First-principles data

## RaAlInTe4 [I222, #23], -2.4% uniaxial strain along [100]
LMBJ results
calculated band gap: 1.65 eV

## HfPt4S10 [C2/m, #12], on the lattice of HfSn4S10
hybrid DFT (HSE06) results
calculated band gap: 1.81 eV